Calculated properties

Compound; Space group; Functional; Remark; Volume [Å³/atom]
NbGaF6; P312; DFT-PBEsol; doubtful; 18.6